Simulation summary

Compound; Symmetry; Case; Method; Result
diamond cubic silicon; Fd-3m; (N_Si–Ge_Si) defect complex, net spin 0 μB at charge +1 and 1 μB at charge 0; r2SCAN; "generalized coordinate change ΔQ, charge states +1/0 3.67 amu^½ Å; maximum atomic displacement between charge states +1 and 0 0.44 Å"
Al(C2H5)2* + CuI* → Al(C2H5)2I* + Cu* step on the (001) facet of the η2 phase of CuAl with Al/Cu termination, Miller indices referred to axes b < c < a; -; -; harmonic transition-state theory on RPBE//rev-vdW-DF2; "log10 of the forward reaction rate per site in s⁻¹ at unit coverages and 200 °C 3.6; log10 of the forward reaction rate per site in s⁻¹ at unit coverages and 300 °C 5.2; log10 of the forward reaction rate per site in s⁻¹ at unit coverages and 400 °C 6.3; log10 of the reverse rate coefficient in s⁻¹ per surface site at 300 °C, for unit coverages of the reacting species 8.3"